First-principles data

Compound, Symmetry, System, Method, Result
cubic Ba₄Fe₆O₁₂(SeO₄), I4̄3m, -, r²SCAN+rVV10, average volume per atom 18.4 Å³/atom
NiCu4Ge, P4/nmm, (001) surface, r2SCAN meta-GGA, E_ad of H using r²SCAN -0.20 eV; E_ad of Cl using r²SCAN -1.36 eV; difference in adsorption energies (H minus Cl) at the r²SCAN level 1.16 eV
AgTi6V3NS17, Cm, -, r2SCAN meta-GGA, average volume per atom 20.2 Å³/atom
rhombohedral Cd(OH)Cl, R3m, "gap: HSE06, wavelength: 589, thickness: 500", "r²SCAN+rVV10 with independent particles and HSE06's gap, at 589 nm", n at 589 nm (for ħω < direct E_g) 1.86; birefringence at 589 nm (if below the direct band gap) 0.019